Simulation summary

Within RPBE//rev-vdW-DF2, the reaction Mo(N(CH3)2)4(g) + 8 HCOOH(g) → Mo(s) + 16 CO(g) + 20 H2(g) + 2 N2(g) (remark: this method missed its lab check, putting depositions too far uphill) is found to have an electronic reaction energy of 18.69 eV, a reaction free energy with each gas at 1 bar (200 °C) of -4.89 eV, a reaction free energy with each gas at 1 bar (300 °C) of -8.78 eV and a reaction free energy with each gas at 1 bar (400 °C) of -12.70 eV.
the net deposition reaction TiBr4 (g) + 4 SiH2Cl2 (g) -> TiSi2 (s) + 2 SiBr2 (g) + 8 HCl (g) was studied in rev-vdW-DF2 (remark: this method missed its lab check, putting depositions too far uphill), where its electronic reaction energy equals 8.73 eV, its reaction free energy with each gas at 1 bar (200 °C) equals 5.39 eV, its reaction free energy with each gas at 1 bar (300 °C) equals 4.75 eV and its reaction free energy with each gas at 1 bar (400 °C) equals 4.10 eV.
Within rev-vdW-DF2, the reaction Ni(CH2CHCH2)Cp(g) + 2/3 Si3H8(g) → NiSi2(s) + CpH(g) + CH3CHCH2(g) + 5/3 H2(g) (remark: this method missed its lab check, putting depositions too far uphill) is found to have an electronic reaction energy of -2.52 eV, a reaction free energy with each gas at 1 bar (200 °C) of -3.53 eV, a reaction free energy with each gas at 1 bar (300 °C) of -3.75 eV and a reaction free energy with each gas at 1 bar (400 °C) of -3.96 eV.
the reaction Ru(CH3)Cp(CO)2(g) + 3 HCHO(g) → Ru(s) + 3 C2H2(g) + 5 CO(g) + 4 H2(g) was studied in RPBE//rev-vdW-DF2 (remark: this method missed its lab check, putting depositions too far uphill), where its electronic reaction energy equals 8.86 eV, its reaction free energy with each gas at 1 bar (200 °C) equals 2.41 eV, its reaction free energy with each gas at 1 bar (300 °C) equals 1.29 eV and its reaction free energy with each gas at 1 bar (400 °C) equals 0.16 eV.
Within rev-vdW-DF2, the reaction Ir(acac)3(g) + 21/2 O2(g) → Ir(s) + 9 CO2(g) + 6 CO(g) + 15/2 H2(g) + 3 H2O(g) (acac: acetylacetonate) (remark: this method missed its lab check, putting depositions too far uphill) is found to have an electronic reaction energy of -33.85 eV, a reaction free energy with each gas at 1 bar (200 °C) of -44.68 eV, a reaction free energy with each gas at 1 bar (300 °C) of -46.58 eV and a reaction free energy with each gas at 1 bar (400 °C) of -48.50 eV.
Within optB88-vdW//rev-vdW-DF2, the reaction Rh(C2H4)2(acac)(g) + 47/2 H2O2(g) → Rh(s) + 9 CO2(g) + 31 H2O(g) (acac: acetylacetonate) (remark: this method missed its lab check, putting depositions too far uphill) is found to have an electronic reaction energy of -72.78 eV, a reaction free energy with each gas at 1 bar (200 °C) of -83.28 eV, a reaction free energy with each gas at 1 bar (300 °C) of -85.35 eV and a reaction free energy with each gas at 1 bar (400 °C) of -87.36 eV.
the reaction 3/2 [RhCl(CO)2]2(g) + 11/6 Si3H8(g) → Rh3Si4(s) + 3/2 SiCl2(g) + 6 CO(g) + 22/3 H2(g) was studied in r2SCAN+rVV10//rev-vdW-DF2 (remark: this method missed its lab check, putting depositions too far uphill), where its electronic reaction energy equals -0.85 eV, its reaction free energy with each gas at 1 bar (200 °C) equals -8.12 eV, its reaction free energy with each gas at 1 bar (300 °C) equals -9.48 eV and its reaction free energy with each gas at 1 bar (400 °C) equals -10.84 eV.
the reaction 2 Ni(dmap)2(g) + SiH3N(CH3)2(g) → Ni2Si(s) + 4 CH3N(CH3)CH2C(CH3)O(g) + CH3NCH2(g) + 4 H2(g) (dmap: 1-dimethylamino-2-propoxide) was studied in rev-vdW-DF2 (remark: this method missed its lab check, putting depositions too far uphill), where its electronic reaction energy equals 1.71 eV, its reaction free energy with each gas at 1 bar (200 °C) equals -4.15 eV, its reaction free energy with each gas at 1 bar (300 °C) equals -5.18 eV and its reaction free energy with each gas at 1 bar (400 °C) equals -6.22 eV.
Within rev-vdW-DF2, the reaction MoOCl4(g) + 4 SiHCl3(g) + 3 H2(g) → MoSi2(s) + SiCl4(g) + SiCl3OH(g) + 9 HCl(g) (remark: this method missed its lab check, putting depositions too far uphill) is found to have an electronic reaction energy of 2.22 eV, a reaction free energy with each gas at 1 bar (200 °C) of 0.39 eV, a reaction free energy with each gas at 1 bar (300 °C) of 0.00 eV and a reaction free energy with each gas at 1 bar (400 °C) of -0.39 eV.
the reaction 3 Ni(acac)2(g) + AlCl3(g) + 9/2 H2(g) → Ni3Al(s) + 6 CH3CCC(CH3)O(g) + 3 HCl(g) + 6 H2O(g) (acac: acetylacetonate) was studied in RPBE//rev-vdW-DF2 (remark: this method missed its lab check, putting depositions too far uphill), where its electronic reaction energy equals 9.97 eV, its reaction free energy with each gas at 1 bar (200 °C) equals 3.10 eV, its reaction free energy with each gas at 1 bar (300 °C) equals 1.68 eV and its reaction free energy with each gas at 1 bar (400 °C) equals 0.28 eV.
the reaction NbCl5(g) + 9/2 SiH3CH3(g) → NbSi2(s) + 5/2 SiCl2(g) + 27/4 H2(g) + 9/2 CH3(g) was studied in r2SCAN+rVV10//rev-vdW-DF2 (remark: this method missed its lab check, putting depositions too far uphill), where its electronic reaction energy equals 11.30 eV, its reaction free energy with each gas at 1 bar (200 °C) equals 5.36 eV, its reaction free energy with each gas at 1 bar (300 °C) equals 4.30 eV and its reaction free energy with each gas at 1 bar (400 °C) equals 3.23 eV.
the reaction 13/3 AlH3(N(CH3)3)(g) + TiBr4(g) → Al3Ti(s) + 4/3 AlBr3(g) + 13/3 N(CH3)3(g) + 13/2 H2(g) was studied in r2SCAN+rVV10//rev-vdW-DF2 (remark: this method missed its lab check, putting depositions too far uphill), where its electronic reaction energy equals -0.62 eV, its reaction free energy with each gas at 1 bar (200 °C) equals -4.73 eV, its reaction free energy with each gas at 1 bar (300 °C) equals -5.53 eV and its reaction free energy with each gas at 1 bar (400 °C) equals -6.33 eV.
the reaction Ru(acac)3(g) + Al(CH3)3(g) → RuAl(s) + Hacac(g) + 3/2 CH3CCC(CH3)O(g) + CH3CHO(g) + 3/2 CO(g) + 1/2 H2(g) + 2 CH4(g) (Hacac: acetylacetone (enol), acac: acetylacetonate) was studied in r2SCAN+rVV10//rev-vdW-DF2 (remark: this method missed its lab check, putting depositions too far uphill), where its electronic reaction energy equals 3.46 eV, its reaction free energy with each gas at 1 bar (200 °C) equals -1.06 eV, its reaction free energy with each gas at 1 bar (300 °C) equals -1.91 eV and its reaction free energy with each gas at 1 bar (400 °C) equals -2.75 eV.
Within RPBE//rev-vdW-DF2, the net deposition reaction Rh(CH2CHCH2)3 (g) + 3 AlH(CH3)2 (g) -> RhAl (s) + 2 Al(CH3)3 (g) + 3 CH3CHCH2 (g) (remark: this method missed its lab check, putting depositions too far uphill) is found to have an electronic reaction energy of -5.75 eV, a reaction free energy with each gas at 1 bar (200 °C) of -6.28 eV, a reaction free energy with each gas at 1 bar (300 °C) of -6.45 eV and a reaction free energy with each gas at 1 bar (400 °C) of -6.60 eV.
the reaction Ir(Me-amd)(CO)2(g) + SiH2Cl2(g) → IrSi(s) + 1/2 CH3CHNCH3(g) + 1/2 CH3NCCH2(g) + CH2NH(g) + 2 CO(g) + 2 HCl(g) (Me-amd: N,N'-dimethylacetamidinate) was studied in RPBE//rev-vdW-DF2 (remark: this method missed its lab check, putting depositions too far uphill), where its electronic reaction energy equals 2.89 eV, its reaction free energy with each gas at 1 bar (200 °C) equals -0.08 eV, its reaction free energy with each gas at 1 bar (300 °C) equals -0.64 eV and its reaction free energy with each gas at 1 bar (400 °C) equals -1.19 eV.
the net ALD reaction TaI5(g) + 13/8 Si2H6(g) → TaSi2(s) + 39/8 H2(g) + 5/4 SiI4(g) was studied in RPBE//rev-vdW-DF2 (remark: this method missed its lab check, putting depositions too far uphill), where its electronic reaction energy equals -1.29 eV, its reaction free energy with each gas at 1 bar (200 °C) equals -3.06 eV, its reaction free energy with each gas at 1 bar (300 °C) equals -3.39 eV and its reaction free energy with each gas at 1 bar (400 °C) equals -3.72 eV.